First-principles data

- Ca2Cu7Al3 in P2/m: r2SCAN meta-GGA bulk modulus 96 GPa
- CaCePa2O8 in I-4m2: r2SCAN meta-GGA bulk modulus 196 GPa
- Sr2P2Se6 in P21/c: r²SCAN+rVV10 bulk modulus 33 GPa
- LaBiSnO6 in P-31c: r2SCAN meta-GGA bulk modulus 128 GPa
- La2RhIr in Amm2: r2SCAN meta-GGA bulk modulus 87 GPa
- PrFe4B4 in P42/n: r2SCAN meta-GGA bulk modulus 156 GPa
- Nb2MoGe6 in C222: r2SCAN meta-GGA bulk modulus 161 GPa
- LaIrSn in P-62m: r2SCAN meta-GGA bulk modulus 112 GPa
- NaCoInF6 in P-31c: r²SCAN+U bulk modulus 45 GPa
- Mo4ZnGeC2 in P-6m2: r2SCAN meta-GGA bulk modulus 208 GPa
- ZrPdCuSi2 in I-4m2: r2SCAN meta-GGA bulk modulus 166 GPa
- B2 LaTl: r2SCAN meta-GGA bulk modulus 52 GPa